When Na2TlNbO4 [I-42m] (-1% biaxial strain in the (001) plane) is calculated with GAM (remark: without LO-TO splitting), the highest phonon wavenumber at q = 0 (without LO–TO splitting) is 769 cm⁻¹.

When Ca5Au2O8 [I4/mmm] is calculated with MACE-MPA-0 (machine-learned potential), the formation energy is -2.16 eV per atom.

When CsRbCaFI3 [Imm2] is calculated with r2SCAN, the mean atomic volume is 40.0 Å3/atom.

We ran HSE06 on Cd2Zn2SSe3 [Amm2] and found that its highest phonon frequency at q = 0 for the cell used in the calculation is 268.5 cm⁻¹.